{"formula": "Ag1 Au1", "sg": "Pmma", "xc": "DFT-PBEsol", "D(E) averaged from about 0.2 eV below to about 0.2 eV above E_F [states/eV per atom]": 0.275, "mean Fermi speed [10⁵ m/s]": 11.76}
{"formula": "Zr5Ti5Ge6", "sg": "Amm2", "case": "neutral Ge-on-Ti antisite (8-fold site), 32-atom cell", "xc": "DFT (LDA)", "D(E) averaged from about 0.4 eV below to about 0.4 eV above E_F [states/eV per atom]": 0.659}